At the PBEsol level, Mg2LaNi9 (R-3m) shows a calculated VBM–CBM gap of 0.0 eV.
According to HSEsol, PbSnSe2 (R-3m) has a calculated VBM–CBM gap of 0.3 eV.
At the HSE06 level, YSc2AlN4 (P2/m) shows a calculated VBM–CBM gap of 1.3 eV.
At the HSE06@PBE level, ZnSnO2 (P4mm) shows a calculated VBM–CBM gap of 2.3 eV.
At the LAK level, high tridymite (silica) shows a calculated VBM–CBM gap of 5.6 eV. In experiments on SiO2 (phase not stated), the band gap is 9.0 eV (indirect).
According to r²SCANh, CdHg2Zn2Te5 (Imm2) (+1.5% uniaxial strain along [100]) has a calculated VBM–CBM gap of 1.0 eV.
At the r²SCAN level, Li2AuGa (F-43m) shows a calculated VBM–CBM gap of 0.0 eV.
According to rev-vdW-DF2, AlB7P8 (Pmm2) (at 4 GPa) has a calculated VBM–CBM gap of 0.0 eV.